Calculated properties

CoNi4 [Immm] / SOGGA / calculated band gap 0.00 eV
SrCaCu2Si2 [#99] / HSE06 / bulk modulus 54 GPa